Computed values

Task: estimate the HSE06-D3(BJ)//r²SCAN+rVV10 result for the reaction PH2(tBu) → PH(tBu)* + H* (PH2(tBu) = (tert-butyl)phosphine) on chlorine-passivated Si0.5Ge0.5(100)-(2×1) surface with a single Cl on every dimer atom (supercell area of 1.22 nm²) (remark: r2SCAN+rVV10 missed its lab check on barriers; a lower, reacted state exists; one random arrangement of the alloy).
Answer: reaction barrier from the adsorbed state 1.15 eV

Task: estimate the rev-vdW-DF2//r²SCAN+rVV10 result for the reaction C4H9S* → C4H8 + SH* at a full inhibitor layer of butanethiol (bound by BuSH → C4H9S* + ½ H2; 5.9 per nm²) on bare Cu(100) (1.01 nm² cell) (remark: r2SCAN+rVV10 missed its lab check on layers' densities and losses).
Answer: activation energy 1.56 eV, energy change of reaction, with the products still adsorbed 1.05 eV, overall reaction energy to the desorbed, non-interacting products 1.05 eV and gaseous product desorption energy 0.00 eV

Q: What does rev-vdW-DF2//r²SCAN+rVV10 give for the reaction C5H4N* + H2O → pyridine + OH* at a full inhibitor layer of pyridine (bound by pyridine → C5H4N* + H*; 3.8 per nm²) on bare C54-TiSi2(001) (1.57 nm² cell) (remark: r2SCAN+rVV10 missed its lab check on layers' densities and losses; the slab has a lower form)?
A: The reaction barrier from the adsorbed state is 0.74 eV and the TS energy relative to separated reactants is 0.34 eV.

Q: What does rev-vdW-DF2//r²SCAN+rVV10 give for the reaction O-H* + MoF6 → O-MoF5* + HF (with that O pulled off the surface in the product's settled form) on hydroxylated (0001) face of hexagonal wurtzite ZnO with OH in bridging positions at 5.6 groups per nm² (supercell area of 1.08 nm²) (remark: r2SCAN+rVV10 missed its lab check on barriers; includes a rearrangement of the surface; the polar slab has an unscreened field; the saddle may be that of another motion)?
A: The reaction barrier from the adsorbed state is 0.99 eV.

Q: What does ωB97M-V//r²SCAN+rVV10 give for the reaction Si-H* + Ru(tmm)(CO)3 → Si-Ru(CO)3(tmm·H)* (Ru(tmm)(CO)3 = tricarbonyl(trimethylenemethane)ruthenium) on Si(100)-(2×1) surface with one NH2 and one H per dimer and all NH2 groups aligned on one side of the row (supercell area of 1.18 nm²) (remark: r2SCAN+rVV10 missed its lab check on barriers; from a constrained structure, not a true saddle)?
A: The reaction barrier from the adsorbed state is 2.17 eV and the TS energy relative to separated reactants is 1.63 eV.

Task: estimate the rev-vdW-DF2//r²SCAN+rVV10 result for the reaction ZnEt2 → ZnEt* + Et* (ZnEt2 = diethylzinc) at a full inhibitor layer of aniline (bound by aniline → C6H6N* + ½ H2; 4.5 per nm²), less one molecule per cell, on clean TiN(100) (supercell area of 1.78 nm²) (remark: not checked against measurements; its electronic state is in doubt).
Answer: reaction barrier from the adsorbed state 0.69 eV

Task: estimate the optB88-vdW//r²SCAN+rVV10 result for the reaction Ru(C5H5)Et(CO)* + H2 → Ru(C5H5)Et(CO)(H2) (which leaves the surface, with the co-reactant's H-H bond parted) on AlN(0001), with NH2 on three in four of the top Al atoms and NH3 on the rest, carrying the product of RuCpEt(CO)2 → Ru(C5H5)Et(CO)* + CO (supercell area of 1.00 nm²) (remark: not checked against measurements; the polar slab has an unscreened field; the precursor's own reaction is doubtful).
Answer: reaction barrier from the adsorbed state 0.69 eV, TS energy relative to separated reactants 0.56 eV, reaction energy to the adsorbed products, relative to the separated reactants -0.34 eV, overall energy change of reaction from isolated reactants to isolated products 0.31 eV and gaseous product desorption energy 0.65 eV

Task: estimate the RPBE//r²SCAN+rVV10 result for the reaction O-H* + HfCpCl3 → O-HfCl3* + CpH (HfCpCl3 = trichloro(cyclopentadienyl)hafnium) on disordered RuO2 layer on Ru(0001), with 3.8 OH per nm² (a model of ruthenium's native oxide) (1.57 nm² cell) (remark: r2SCAN+rVV10 missed its lab check on barriers; a structure isn't fully relaxed; includes a change of the surface's moments; its electronic state is in doubt; one patch of a glass that a learned potential made).
Answer: reaction barrier from the adsorbed state 1.13 eV

Q: What does r²SCAN+rVV10 give for the reaction Ta(NtBu)(NMe2)3 → Ta(NtBu)(NMe2)2* + NMe2* (Ta(NtBu)(NMe2)3 = (tert-butylimido)tris(dimethylamido)tantalum) at a full inhibitor layer of aniline (bound by aniline → C6H6N* + ½ H2; 2.7 per nm²), less one molecule per cell, on bare W(110) (1.48 nm² cell) (remark: not checked against measurements; its electronic state is in doubt)?
A: The reaction barrier from the adsorbed state is 0.95 eV.

Q: What does optB88-vdW//r²SCAN+rVV10 give for the reaction MoOCl3* + H2 → MoHOCl2* + HCl on amorphous TiO2 with 4.1 OH per square nanometre, following O-H* + MoOCl4 → O-MoOCl3* + HCl (supercell area of 1.46 nm²) (remark: not checked against measurements; an unconfirmed saddle; one patch of a glass that a learned potential made)?
A: The reaction barrier from the adsorbed state is 0.78 eV and the TS energy relative to separated reactants is 0.70 eV.

Q: What does rev-vdW-DF2//r²SCAN+rVV10 give for the reaction MoF6 → MoF5(Cl)* + F* (in which the surface's Si-Cl bond parts, with what it took from the surface in brackets) on β-Si3N4(0001) covered with Cl (6.0 nm⁻²) and NH (6.0 nm⁻²) (supercell area of 1.50 nm²) (remark: r2SCAN+rVV10 missed its lab check on barriers)?
A: The reaction barrier from the adsorbed state is 1.74 eV and the TS energy relative to separated reactants is 1.55 eV.

Q: What does ωB97M-V//r²SCAN+rVV10 give for the reaction C6H6N* + H2 → aniline + H* at a full inhibitor layer of aniline (bound by aniline → C6H6N* + H*; 1.4 per nm²) on amorphous SiO2 after drying, with exposed, strained Si and a free OH coverage of 1.4 per nm² (supercell area of 1.45 nm²) (remark: r2SCAN+rVV10 missed its lab check on layers' densities and losses; a higher saddle may lie on the way; a lower path may exist; one patch of a glass that a learned potential made; the slab has a lower form)?
A: The reaction barrier from the adsorbed state is 2.46 eV and the TS energy relative to separated reactants is 2.38 eV.